Computed values

CuAuNiSn2 [P3m1] | r²SCAN | formation energy 0.0 eV per atom
3R-TaS2, biaxial ε_∥ = -1%, (0001) plane | r2SCAN+rVV10 | calculated band gap 0.0 eV